At the r2SCAN+rVV10 level, the reaction [C7H5O2]* + HfCl4 → Cl* + [C7H5O2]HfCl3* at a full inhibitor layer of benzoic acid (bound by PhCOOH → C7H5O2* + ½ H2; 2.0 per nm²) on clean tungsten (110) surface (A = 1.48 nm² per cell) (remark: not checked against measurements; a higher saddle may lie on the way; from a constrained structure, not a true saddle; the constraint may raise the top) shows an ETS relative to the separated reactants of -0.28 eV and a transition-state energy relative to the adsorbed state of 0.55 eV.
According to optB88-vdW//r2SCAN+rVV10, the reaction Ru(tmm)(CO)3 → RuC6H6O2* + CO* (Ru(tmm)(CO)3 = tricarbonyl(trimethylenemethane)ruthenium) at a full inhibitor layer of aniline (bound by aniline → C6H6N* + ½ H2; 3.9 per nm²), less one molecule per cell, on Mo(110) with a (2×1) overlayer of 0.5 ML O in threefold hollow sites (A = 1.82 nm² per cell) (remark: not checked against measurements) has a final-state energy with products adsorbed, relative to reactants at infinite separation of 0.19 eV.
According to rev-vdW-DF2//r2SCAN+rVV10, the reaction Si-H* + RuCp2 → Si-Ru(C5H5)* + CpH (with further changes of bonds; RuCp2 = bis(cyclopentadienyl)ruthenium) on silicon (100)-(2×1) surface in which every dimer carries one OH group and one hydrogen atom (OH always on the same side of the row) (A = 1.18 nm² per cell) (remark: not checked against measurements) has an energy of the separated products relative to the separated reactants, with surface annealing of 0.37 eV.
At the transition-state theory on optB88-vdW//r2SCAN+rVV10 level, the reaction O-H* + HfCl4 → O-HfCl3* + HCl at a full inhibitor layer of dichlorodimethylsilane (bound by SiMe2Cl2 + H* → SiC2H6Cl* + HCl; 3.3 per nm²) on amorphous HfO2 with 6.7 OH per 100 Å² of surface (1.19 nm² surface unit cell, gas-phase pressure of 10 Pa) (remark: not checked against measurements; one patch of a glass that a learned potential made; with estimated vibrations) shows a log₁₀ of the net reaction rate per surface site (s⁻¹) at 150 °C, side reactions ignored of -16.3, a log₁₀ of the net reaction rate per surface site (s⁻¹) at 250 °C, side reactions ignored of -13.4 and a log₁₀ of the net reaction rate per surface site (s⁻¹) at 350 °C, side reactions ignored of -11.4.
According to r2SCAN+rVV10, the reaction Ru(tmm)(CO)3 → C7H5O3Ru* + H* (by C-H scission; Ru(tmm)(CO)3 = tricarbonyl(trimethylenemethane)ruthenium) at a full inhibitor layer of butanal (bound by butanal → C4H7O* + ½ H2; 5.4 per nm²) on clean platinum (111) surface (A = 1.67 nm² per cell) (remark: not checked against measurements; the inhibitors move aside, over an unknown barrier; the reference layer relaxed to a lower form) has a final-state energy with products adsorbed, relative to reactants at infinite separation of 1.96 eV.
At the transition-state theory on rev-vdW-DF2//r2SCAN+rVV10 level, the reaction [C2H3O2]* + HfCp(OMe)3 → OMe* + [C2H3O2]Hf(C5H5)(OMe)2* (HfCp(OMe)3 = (cyclopentadienyl)trimethoxohafnium) at a full inhibitor layer of acetic acid (bound by AcOH → C2H3O2* + ½ H2; 6.7 per nm²), less one molecule per cell, on clean copper (111) surface (1.48 nm² surface unit cell, gas-phase pressure of 10 Pa) (remark: not checked against measurements; the product can fall back, so it assumes a further step that takes 1 s; with estimated vibrations) shows a log₁₀ of the net reaction rate per surface site (s⁻¹) at 150 °C, side reactions ignored of -13.4, a log₁₀ of the net reaction rate per surface site (s⁻¹) at 250 °C, side reactions ignored of -13.0 and a log₁₀ of the net reaction rate per surface site (s⁻¹) at 350 °C, side reactions ignored of -13.5.
At the r2SCAN+rVV10 level, the reaction Mo(C6H6)(C6H6·H)* + H2 → MoH(C6H6)(C6H6·H)* + H* (with that H on an atom that held the fragment) on amorphous Ta2O5 with an OH density of 4.7 nm⁻² and an adsorbed O-Mo(C6H6)(C6H6·H)* left by O-H* + Mo(C6H6)2 (A = 1.27 nm² per cell) (remark: a product has no bond to the surface, and might desorb; one patch of a glass that a learned potential made; other bonds change too; the slab has a lower form) shows a newly formed H-O bond length in the product of 1.00 angstrom and a newly formed Mo-H bond length in the product of 1.73 angstrom.
According to r2SCAN+rVV10, tricarbonyl(trimethylenemethane)ruthenium adsorbed on a full inhibitor layer of butanoic acid (bound by nPrCOOH → C4H7O2* + ½ H2; 5.6 per nm²) on clean TiN(100) (A = 1.78 nm² per cell) (remark: not checked against measurements; its electronic state is in doubt) has a molecular adsorption energy, E(surface + molecule) − E(surface) − E(molecule) of -0.47 eV.
At the r2SCAN+rVV10 level, the reaction MoO2Cl2 → MoO2Cl* + Cl* at a full inhibitor layer of (dimethylamino)trimethylsilane (bound by SiMe3(NMe2) → SiC5H14N* + ½ H2; 2.2 per nm²), less one molecule per cell, on clean ruthenium (10-10) surface (A = 0.92 nm² per cell) (remark: not checked against measurements; r2SCAN+rVV10's magnetism here may be an artefact) shows an ETS relative to the separated reactants of -4.12 eV.
At the optB88-vdW//r2SCAN+rVV10 level, tricarbonyl(trimethylenemethane)ruthenium adsorbed on a full inhibitor layer of (dimethylamino)trimethylsilane (bound by SiMe3(NMe2) → SiC5H14N* + ½ H2; 1.9 per nm²) on clean iridium (111) surface (A = 1.59 nm² per cell) (remark: not checked against measurements; it binds more strongly between the inhibitors) shows a molecular adsorption energy, E(surface + molecule) − E(surface) − E(molecule) of -0.77 eV.
At the r2SCAN+rVV10 level, H2 adsorbed on amorphous MoO3 with 4.1 OH per nm² (a model of molybdenum's native oxide), carrying the product of O-H* + Ru(EtCp)2 → O-Ru(EtCp)* + EtCpH (A = 1.46 nm² per cell) (remark: not checked against measurements; one patch of a glass that a learned potential made; the reference surface relaxed to a lower form) shows a molecular adsorption energy, E(surface + molecule) − E(surface) − E(molecule) of -0.09 eV.
At the transition-state theory on optB88-vdW//r2SCAN+rVV10 level, bis(ethylcyclopentadienyl)ruthenium adsorbed on a full inhibitor layer of (dimethylamino)trimethylsilane (bound by SiMe3(NMe2) → SiC3H9* + C2H6N*; 0.7 per nm²) on dried a-SiO2 substrate with strained Si exposed at the surface and free OH at 1.4 groups/nm² (1.45 nm² surface unit cell, gas-phase pressure of 10 Pa) (remark: not checked against measurements; one patch of a glass that a learned potential made; the slab has a lower form; with estimated vibrations) shows a log10 of the equilibrium fractional coverage by the intact molecule at 250 °C, ignoring reactions of -2.2.
At the transition-state theory on rev-vdW-DF2//r2SCAN+rVV10 level, the reaction MoO2Br* + H2 → MoHO2* + HBr on MoO2Br2-reacted amorphous WO3 (4.1 OH/nm², tungsten native-oxide model), i.e. after O-H* + MoO2Br2 → O-MoO2Br* + HBr (1.46 nm² surface unit cell, gas-phase pressure of 10 Pa) (remark: not checked against measurements; one patch of a glass that a learned potential made) shows an Arrhenius Ea of the reaction from the adsorbed state at 250 °C of 1.03 eV, a log10 k_fwd (k_fwd in s⁻¹, adsorbed reactant) at 250 °C of 0.1, a lg(k_rev/s⁻¹), T = 250 °C of 11.3, an Arrhenius activation energy for desorption of the gaseous product at 250 °C of 0.23 eV, a log10(k_des/s⁻¹) of the gaseous product at 250 °C of 11.9 and a log10 of the probability of reaction per gas-surface collision at 250 °C of -12.4.
At the transition-state theory on optB88-vdW//r2SCAN+rVV10 level, the reaction CoCp2 → C10H9Co* + H* (by C-H scission; CoCp2 = bis(cyclopentadienyl)cobalt) at a full inhibitor layer of acetic acid (bound by AcOH → C2H3O2* + ½ H2; 6.8 per nm²), less one molecule per cell, on clean cobalt (0001) surface (1.47 nm² surface unit cell, gas-phase pressure of 10 Pa) (remark: not checked against measurements; assumes that the H is carried off; its electronic state is in doubt; the inhibitors move aside, over an unknown barrier; with estimated vibrations) shows a log₁₀ of the net reaction rate per surface site (s⁻¹) at 150 °C, side reactions ignored of -5.7, a log₁₀ of the net reaction rate per surface site (s⁻¹) at 250 °C, side reactions ignored of -4.8 and a log₁₀ of the net reaction rate per surface site (s⁻¹) at 350 °C, side reactions ignored of -4.3.
According to r2SCAN+rVV10, the reaction Ru(acac)(CO)2* + H2 → RuH(CO)2* + Hacac on amorphous Al2O3 with 7.2 OH per nm², carrying the product of O-H* + Ru(acac)2(CO)2 → O-Ru(acac)(CO)2* + Hacac (A = 2.22 nm² per cell) (remark: not checked against measurements; one patch of a glass that a learned potential made; the slab has a lower form) has a transition-state energy relative to the adsorbed state of 0.99 eV, an ETS relative to the separated reactants of 0.21 eV, a final-state energy with products adsorbed, relative to reactants at infinite separation of -0.59 eV, an overall reaction energy, separated reactants to separated products of 0.37 eV, an energy of the separated products relative to the separated reactants, with surface annealing of 0.23 eV and a gaseous product desorption energy of 0.96 eV.